DFT results

Compound & Symmetry & Case & Functional & Remark & Calculated bandgap [eV] & experimental value \\
\hline
TiRuBi$_{2}$O$_{8}$ & Amm2 & - & PBEsol+DMFT & - & 0.0 & - \\
cinnabar (HgS) & P3221 & -1.5% biaxial strain in the (11-20) plane & r²SCAN+rVV10 & - & 1.8 & unstrained HgS (cinnabar (alpha), P3121): band gap 2.1 eV (direct) \\
Lu2O2Cl5 & Cmmm & on the lattice of U2O2Cl5 & HSE06 & - & 0.0 & - \\
ordered Ti$_{0.25}$Zr$_{0.75}$Co & Pmmm & - & vdW-DF3-opt2 & - & 0.0 & - \\
Ca2Ag & P-62m & - & PBEsol & - & 0.0 & - \\
Ta$_{5}$Mn$_{4}$Ni & P4/mmm & - & HSE06 & - & 0.0 & - \\
SbNO2Cl6 & Cmmm & - & r²SCAN+D3(BJ) & doubtful & 0.8 & - \\
MnB$_{2}$ & P6/mmm & -1.2% [0001] uniaxial strain & PBEsol & - & 0.0 & unstrained MnB2 (P6/mmm): band gap 0 eV (a metal, no gap) \\
Sr$_{4}$Hf$_{4}$O$_{11}$ & Amm2 & - & r²SCAN & - & 1.0 & - \\
CuGaO$_{2}$ & Pm & - & r²SCAN & - & 0.0 & CuGaO2 (delafossite): optical gap 3.6 eV (direct absorption edge) \\
Sc$_{2}$PSe & Pmmn & - & HSE12 & - & 0.0 & - \\
ordered V$_{3}$Sn$_{0.5}$Ge$_{0.5}$ & Pm$\bar{3}$ & - & HSE06 & - & 0.0 & - \\
BaCoC$_{2}$O$_{6}$ & R$\bar{3}$m & FM state & PBEsol & doubtful: the cells may be in different spin or electronic states, so their differences needn't come from the stated change & 0.0 & - \\
GeO$_{2}$ & P2$_{1}$ & - & PBEsol+D3 & - & 3.5 & GeO2 (rutile, P42/mnm): band gap 4.68 eV \\
Y$_{3}$ScO$_{6}$ & R3 & [0001] axis strained by +1.6%, remaining dimensions unchanged & revM11 & - & 11.6 & - \\
HfZr$_{2}$TiO$_{8}$ & C222 & - & evGW@r²SCAN & - & 5.9 & - \\